Simulation summary

tetragonal CuLaOSe in P4/nmm / HSE06+D3 / calculated least direct gap 2.66 eV / density 7.17 g/cm³ [measured: band gap 2.8 eV (ZrCuSiAs type)]
NaZn2GaO4 in Pmn21 / HSE06 / calculated least direct gap 3.48 eV
monoclinic Li4O3 in C2/m / r²SCAN / calculated least direct gap 3.79 eV
tetragonal Cd4Mn2Ba3Sb6 in I4/mmm / HSE06 / calculated least direct gap 0.55 eV
orthorhombic Sn2Tc5ReAs12 in Fmm2 / HSE06 / calculated least direct gap 1.24 eV / calculated band gap with spin-orbit coupling 1.10 eV
CsScSe2 in R-3m / HSE06 / calculated least direct gap 2.92 eV
rhombohedral CaNaF3 in R3c / HSE06 / calculated least direct gap 8.96 eV
tetragonal TiPb2GeO6 in I4mm / HSE06 / calculated least direct gap 3.39 eV / density 7.95 g/cm³ / energy above competing phases 68 meV/atom